[LAK with a full core hole on r2SCAN geometries] Ga-Zn-O in the amorphous phase (Ga:Zn at. ratio 5:1), O atom (neighbours Ga at 1.85 Å (which has 4 O), Ga at 1.91 Å (5 O), Ga at 2.00 Å (5 O)), pristine, quenched model 4, 1 eV broadening, energies calibrated against the measured ZnO peak (remark: such values missed their lab check; a learned potential made the glass): onset of the O K-edge absorption (where the cross-section reaches 0.25 Mb) = 532.89 eV, centroid of the O K-edge absorption (over 528 to 548 eV) = 538.76 eV, peak energy of the O K-edge absorption (1st of 3 peaks) = 534.8 eV, peak energy of the O K-edge absorption (2nd of 3 peaks) = 538.7 eV, peak energy of the O K-edge absorption (3rd of 3 peaks) = 541.5 eV
[DFT (PBEsol)] Cu (#225), random substitution of copper by gallium, c = 2.9/100 per lattice site: root-mean-square displacement of the atoms from their lattice sites = 0.02 Å, largest principal strain against the perfect crystal at equal volume (in any cell, uncertain by up to 2 points) = 0.7 %
[r2SCAN-D4/SMD//B3LYP-D4] scission of the Si-O bond of Si(CH₂Cl)(CH₃)₂-OSiH₃ by acid hydrolysis with H₃O⁺ in aqueous medium, with Si(CH₂Cl)(CH₃)₂-OSiH₃ a cluster model of a silylated oxide or low-k film, extra explicit H2O: 3, etchant: 1 mol/L, pathway: direct, no adduct (remark: this method missed its lab check; probably too high, as the hydronium must stay beside the bond): Gibbs energy of the reactant complex relative to the separated reactants (25 °C) = 32.9 kJ/mol, Gibbs energy of the transition state relative to the separated reactants (Si-O forms, Si-O breaks and H transfer, 25 °C) = 102.7 kJ/mol, Gibbs energy of the product complex relative to the separated reactants (25 °C) = 45.4 kJ/mol
[rev-vdW-DF2] bare NiAl(110), ordered monolayer of C6H6O (R-OH → RO* + ½ H2, R = phenyl), 4.33 molecules per nm², 2 per cell (remark: this kind of calculation missed its lab check; such tilts were far too large): mean tilt of the tails from the surface normal = 14.5 degrees